First-principles data

With HSE06 on r2SCAN geometries, we obtain for an O atom (bonded to 2 In and 2 Zn; 2.81 Å from the defect) at an O vacancy holding two H (charge +2; as one H on metal and a hydroxyl; the missing O was bonded to 2 In, 1 Ga and 1 Zn; nearest metals Ga at 2.0 Å, In at 2.2 Å, Zn at 2.5 Å, In at 2.5 Å and Zn at 3.2 Å) in am-InGaZnO₄ (remark: such values missed their lab check; a learned potential made the glass; the sign means little, as η is near 1) a ¹⁷O quadrupolar coupling constant C_Q of 2.31 MHz.